one Ne atom on free-standing graphene with one N_4V_2 centre (a divacancy whose 4 rim atoms are N), at the physisorption minimum / r2SCAN+rVV10 / total magnetic moment 0.00 μ_B